Computed values

Crystal & Space group & Case & Method & Remark & Midgap formation energy [eV] & Stable charge state q at midgap EF [e] & Formation energy at the VBM for charge state 0 [eV] & Formation energy at the VBM for charge state -2 [eV] \\
\hline
As2Se3 & C2/m & boron-on-arsenic substitution, Wyckoff letter i, multiplicity 4, first shell of 6 Se, mean neighbour distance 2.69 Å, atoms exchanged with the pure elements & HSE06 & not checked against measurements & 0.32 & 0.00 & 0.32 & 1.98 \\